First-principles data

With r²SCAN, we obtain for CaAl9ZrO15(BO3) in P63/m an electron polaron mass of 2.6 m_e.
With r²SCAN, we obtain for pyrochlore yttrium dititanate an electron polaron mass of 2.3 m_e.
With r²SCAN, we obtain for Ca2BiNbO6 in Cmc21, no. 36 an electron polaron mass of 2.6 m_e.
With r2SCAN+rVV10 and r2SCAN, we obtain for C7H7MgNO6 in C2/c, no. 15 an electron polaron mass of 9.5 m_e.
Calculations on Ba2AlGeP in P21/m, no. 11 with r2SCAN+rVV10 and r2SCAN yield an electron polaron mass of 0.56 m_e.
Calculations on Zr3O3N2 in Cm, no. 8 with r²SCAN yield an electron polaron mass of 2.3 m_e and a hole polaron mass of 3.2 m_e.
With r²SCAN, we obtain for TaNbO2N2 in C2/m an electron polaron mass of 1.9 m_e.
With r2SCAN+U+rVV10 and r2SCAN+U, we obtain for CdI2-type nickel dioxide an electron polaron mass of 0.97 m_e and a hole polaron mass of 3.3 m_e.
With r²SCAN, we obtain for BeCdSi2P4 in I-4, no. 82 an electron polaron mass of 0.45 m_e.
With r²SCAN, we obtain for BaBiAlO4 in P21/m, no. 11 an electron polaron mass of 2.8 m_e.
Calculations on Ca2TiO4 in I4/mmm with r²SCAN yield an electron polaron mass of 1.8 m_e and a hole polaron mass of 4.6 m_e.
With r²SCAN, we obtain for BaHf(BO3)2 in R-3, no. 148 an electron polaron mass of 4.6 m_e.